transition-state theory on r2SCAN+rVV10 predicts that the reaction [C5H7O2]* + MoO2Cl2 → Cl* + [C5H7O2]MoO2Cl* at a full inhibitor layer of acetylacetone (enol) (bound by Hacac + OH* → C5H7O2* + H2O; 3.0 per nm²), less one molecule per cell, on monoclinic ZrO₂(1̄11), hydroxylated (4.5 bridging OH per nm²) (1.33 nm² cell, gas at 10 Pa) (remark: not checked against measurements; the reference layer relaxed to a lower form; with estimated vibrations) has a log10 of the prefactor of the reaction from the adsorbed state in s⁻¹ (400 °C) of 13.2 and a log10 of the rate constant of the reaction from the adsorbed state in s⁻¹ (400 °C) of 4.3.
rev-vdW-DF2//r2SCAN+rVV10 gives the removal of one surface atom as WO3(g) on clean W(110) surface after uptake of 28.3 O atoms/nm² (0.85 nm² cell) (remark: not checked against measurements; a rebuilt layer, which a real surface needn't reach; an upper bound) a removal energy (at the easiest site found, with any ligands taken from the surface) of 6.73 eV.
r2SCAN on r2SCAN+rVV10 geometries gives an Ir atom (in C8H12Ir; bonded to 4 C, and to 2 O of the surface) of the adsorbed product of the step O-H* + Ir(EtCp)(cod) → O-Ir(cod)* + EtCpH (cod = 1,5-cyclooctadiene) on SiO₂(101) (α-cristobalite, single SiOH: 4.9 nm⁻²) (coverage 0.61 per nm²) (remark: the product may have lower forms) a Bader charge of Ir (ground state) of 0.71 e, a Bader charge of Ir (with the core hole, counting its charge) of 0.71 e and an adsorbate's gain of Bader electrons with the core hole (which overstates the charge transfer) of 0.20.
PBEsol ΔSCF on r2SCAN geometries gives a N_O-N_O pair in anatase (titanium dioxide) (charge +2, atom: O with 3 Ti at 1.87 to 1.96 Å, 2.8 Å from the defect) (remark: such values missed their lab check) a core-level O 1s binding-energy shift (relative to the perfect crystal) of 0.51 eV.
r2SCAN-D4//ωB97X-D3(BJ) predicts that neutral loss of OH on electron ionization of gaseous ZrO(OH)₂ (products: ZrO(OH)⁺ + OH + 2 e⁻) (remark: not checked against measurements) has a thermochemical threshold energy at 0 K of 11.79 eV.
harmonic transition-state theory on rev-vdW-DF2 predicts that adsorbed BO splitting into B* and O* on Si-terminated MnP-type RhSi(011) (cell axes ordered b < a < c) (remark: this method missed its lab check on barriers) has a log10 of the forward rate constant in s⁻¹ (200 °C) of -13.7, a log10 of the forward rate constant in s⁻¹ (300 °C) of -9.0, a log10 of the forward rate constant in s⁻¹ (400 °C) of -5.7 and a log10 of the backward rate constant in s⁻¹ (300 °C, per site at unit coverages) of 11.6.
optB88-vdW//rev-vdW-DF2 predicts that the formation of CH₂OH* and H* from CH₃OH* on the Ru(0001) slab with EtCp preadsorbed at a surface density of 1.9 nm⁻² (1.59 nm² cell) (remark: the same calculation in rev-vdW-DF2 missed its lab check on clean surfaces' barriers; any barrier to entering the layer is left out) has an energy of the transition state relative to the gas-phase reactant of 0.20 eV.
r2SCAN+rVV10 gives MoOCl₄ on bare alpha-MoO₃(010) (coverage 0.77 per nm², intact) a shortest bond from adsorbate Mo to surface O of 2.42 Å, a largest change in Mo-Cl bond length on adsorption of 0.019 Å and a largest change in Mo-O bond length on adsorption of -0.001 Å.
PBE0-D3(BJ)//ωB97X-D3(BJ) predicts that the gas-phase reaction e + MoClBr₂ → MoClBr + Br⁺ + 2e (remark: not checked against measurements) has a thermochemical threshold energy at 0 K of 15.09 eV.
HSE06 on r2SCAN geometries predicts that an O atom (bonded to 2 Ga and 2 Zn at 1.84 to 2.29 Å) in a-In–Ga–Zn–O with cation ratio In:Ga:Zn = 2:1:2 (defect-free, quenched sample 4) (remark: such values missed their lab check; a learned potential made the glass) has a quadrupole coupling C_Q of ¹⁷O of 3.26 MHz.
r²SCAN predicts that an O atom (bonded to 2 In, 1 Ga and 1 Zn; 2.55 Å from the defect) at an O vacancy holding two H (charge 0; as two H on metals; the missing O was bonded to 3 In and 1 Ga; nearest metals In at 2.2 Å, In at 2.2 Å, In at 2.2 Å, Ga at 2.3 Å and In at 3.1 Å) in amorphous In-Ga-Zn oxide (In:Ga:Zn = 4:1:1) (remark: such values missed their lab check; a learned potential made the glass) has a quadrupole coupling C_Q of ¹⁷O of 4.35 MHz and a field-gradient asymmetry η of 0.35.
scalar-relativistic MP2 predicts that an isolated neutral He–Re atom pair (lowest electronic state found, head-on collision, by centre-of-mass energy) (remark: not checked against measurements; lacks spin-orbit coupling, which matters here) has a distance of closest approach (at 1 eV) of 1.996 Å, a distance of closest approach (at 3 eV) of 1.546 Å, a distance of closest approach (at 10 eV) of 1.166 Å, a distance of closest approach (at 30 eV) of 0.914 Å and a distance of closest approach (at 100 eV) of 0.665 Å.
HSE06 gives Mn_Zn in wurtzite zinc oxide in P6₃mc (remark: a charge may not be stable; this method missed its lab check) a highest stable charge of 2 e.
PBEsol predicts that TaNi2Te2 in Pnma (r2SCAN structure, axes b < a < c) (remark: without dispersion, so weakly bound layers or chains may lie too far apart) has a ballistic conductance per area (across the (001) plane) of 0.0632 ×10¹⁵ S/m², a ballistic conductance per area (across the (100) plane) of 0.402 ×10¹⁵ S/m², a ballistic conductance per area (across the (010) plane) of 0.414 ×10¹⁵ S/m², a ballistic conductance per area (across the (110) plane) of 0.412 ×10¹⁵ S/m², a ballistic conductance per area (across the (101) plane) of 0.379 ×10¹⁵ S/m² and a ballistic conductance per area (across the (011) plane) of 0.407 ×10¹⁵ S/m².
r2SCAN+rVV10 predicts that the reaction Hf-O + NH3 → Hf-NH2 + H-O of one molecule with one Hf-O bond in non-crystalline HfO₂ (at one 2.2 Å bond picked as typical, with the attacked Hf bonded to 6 O, and the leaving O to 4 Hf at angles of 99°, 102° and 105° to the bond, in the product) (remark: a learned potential made the glass; other bonds change too; the attacked bond doesn't fully break) has a distance from the attacked Hf to the leaving O of 2.26 Å, a distance from the attacked Hf to the molecule's N of 2.36 Å, a distance from the molecule's N to the transferred H of 2.79 Å and a distance from the leaving O to the transferred H of 1.00 Å.
ωB97M-V without VV10//ωB97X-D3(BJ) predicts that gaseous Ru(NH2)2 (name: diamidoruthenium) (remark: not checked against measurements; a ground state's spin is unsure) has a mean static electronic polarizability of 9.57 Å³.
LDA gives rutile TiO₂ with 2 Al_Ti and 1 V_O per 8-f.u. cell (lowest arrangement found, (101) film strained 50% of the way to the lattice of SnO2, space group P1, the ideal rutile cell's axes, single domain at 0 K and fixed strain) (remark: the same calculation in r2SCAN+rVV10 missed its lab check; the cell is polar, so this may be a frozen ferroelectric's response; r2SCAN+rVV10 missed a lab check of how strain shifts anatase's soft mode; undoped rutile TiO2 comes out much too soft) a polarization induced by 1 MV/cm (normal to the film, in the softer sense) of 5.74 μC/cm² and an energy density stored at 1 MV/cm (normal to the film, in the softer sense) of 2.86 J/cm³.
r2SCAN+rVV10 predicts that wurtzite Al0.67Sc0.33N with Y on 8.33% of the cation sites ((0001) film at +3% biaxial strain, one quasi-random Al28Sc16Y4N48 cell, lowest unconstrained path found for polarization reversal in 48 formula units) has a volume per cation site (at the transition state) of 24.00 Å³, a c/a ratio (at the transition state) of 1.378 and a theoretical band gap (at the transition state) of 2.23 eV.
RPBE//rev-vdW-DF2 gives the reaction COOH* → CO* + OH* on Mo(111) (remark: not checked against measurements) a reaction energy (each species adsorbed separately) of -0.93 eV.
r2SCAN on an unrelaxed geometry taken from a crystal predicts that gaseous Co(C13H15)2 (C13H15 has SMILES CC(C)(C)[c-]1ccc2ccccc21) (from the crystal with space group P21/c, 2 formula units per primitive cell) has an energy of the S = 3/2 state relative to the S = 1/2 state of 103 kJ/mol and an energy of the S = 5/2 state relative to the S = 1/2 state of 404 kJ/mol.
r²SCAN predicts that Ge on Ru's site in RuAl in Pm-3m has a Bader charge of Ge of -0.86 e, a magnetic moment of Ge of 0.0 μB, a relaxation volume of 3.2 Å³, a shortest Ge-Al distance of 2.73 Å and a shortest Ge-Ru distance of 2.89 Å.
ωB97M-V//ωB97X-D3(BJ) gives the gas-phase dissociation SnH3(OMe)⁻ → SnH3⁻ + OCH3 (remark: not checked against measurements; the ion is at best metastable) a dissociation energy at 0 K of 1.34 eV.
CCSD(T)//ωB97X-D3(BJ) predicts that the gas-phase dissociative ionization e⁻ + MgCl(NH2) → MgCl⁺ + NH2 + 2 e⁻ (remark: not checked against measurements) has a thermochemical threshold energy at 0 K of 11.29 eV.
DD-PBE0 on HSE06 geometries predicts that a Ge_In-N_O pair in c-indium oxide (charge +1, spin 1/2, on the In site with 6 O at a mean 2.18 Å, about C1 symmetry, nucleus: O with 1 Ge at 1.98 Å and 3 In at 2.26 to 2.29 Å, 2.64 Å from the atom with the most spin) (remark: this charge is never the stable one) has an isotropic ¹⁷O hyperfine coupling a of -18.4 MHz, an axial ¹⁷O hyperfine coupling b (A∥ = a + 2b) of -12.3 MHz, a quadrupole coupling eQVzz/h of ¹⁷O of 3.45 MHz and a net spin on the atom (in its Voronoi cell) of 0.069 electrons.